Computed values

Task: estimate the r2SCAN ΔSCF result for a Zn atom (neighbours O at 1.93, 2.02, 2.04 and 2.25 Å; H at 1.82 Å; nearest metal In at 2.80 Å; 1.82 Å from the defect) at an O vacancy with one H 2.2 Å away (charge -1; as H on metal; the missing O was bonded to 1 In, 1 Ga and 2 Zn; the metals nearest to the vacant site are Ga at 1.7 Å, Zn at 1.8 Å, Zn at 2.3 Å, In at 2.4 Å and Zn at 2.9 Å) in amorphous InGaZnO4 (cooled at 3 K/ps) (remark: not checked against measurements; a learned potential made the glass; metals trap two of the electrons, and in HSE06 such forms are almost never as stable as charge +1; without the cell's charged background, about 0.2 eV higher per unit of positive charge).
Answer: Zn 2p XPS binding energy shift vs. the mean over Zn atoms in the defect-free film -0.05 eV